First-principles data

adsorbate-free W (110) facet, N atom (in NH2; bonded to 2 H, and to 2 W of the surface) of the adsorbed product of the step NH3 → NH2* + H* (NH3 dissociates at a bond to H), coverage 0.88 per nm² by r2SCAN+rVV10 (remark: the product may have lower forms) → smallest bond length d(N–H) 1.01 Å, largest bond length d(N–H) 1.02 Å, shortest N(adsorbate)–W(surface) bond length 2.16 Å, d_max(N–W) to the surface 2.17 Å, Δz above the uppermost heavy atom of the adsorbate-free surface 1.8 Å